Simulation summary

Within r2SCAN on HSE06 geometries, P on C's site next to Sc on Si's site in 4H-SiC (space group P63mc) (4H polytype, charge +1, spin 1/2, on the quasi-cubic site of C and the quasi-cubic site of Si, about Cs symmetry, nucleus: Si with 4 C at 1.86 to 1.88 Å, 1.86 Å from the atom with the most spin, mean of 2 alike) (remark: the isotropic part lacks core polarization) is found to have an isotropic hyperfine interaction with the ²⁹Si nucleus of 26.2 MHz and an anisotropic ²⁹Si hyperfine constant b (A∥ = a + 2b) of 0.72 MHz.